{"compound": "gaseous PtCl2(CO)2", "system": "10 Pa in 100 Pa of N2", "method": "unimolecular rate theory on PBE0-D3(BJ)", "remark": "the same calculation in ωB97M-V missed its lab check on main-group rates", "lg(k_upper / s⁻¹) at 100 °C, one-step unimolecular decomposition, sum over channels": -7.8, "lg(k_upper / s⁻¹) at 200 °C, one-step unimolecular decomposition, sum over channels": -3.2, "lg(k_upper / s⁻¹) at 300 °C, one-step unimolecular decomposition, sum over channels": -0.3, "lg(k_upper / s⁻¹) at 400 °C, one-step unimolecular decomposition, sum over channels": 1.5, "temperature at which the upper bound on the total single-step unimolecular decomposition rate constant reaches 0.01 s⁻¹ [°C]": 235}
{"compound": "bare GaN(10-10)", "system": "O atom (in ClMoO2; bonded to Mo) of the adsorbed product of the step MoO2Cl2 → MoO2Cl* + Cl*, coverage 1.01 per nm²", "method": "PBEsol ΔSCF on r²SCAN+rVV10 geometries", "remark": "not checked against measurements; the product may have lower forms; less sure, as electrons probably drifted into a level that the hole pulls down", "ΔBE(O 1s) vs. O bonded to Mo in MoO₂Cl₂(g) [eV]": -2.31}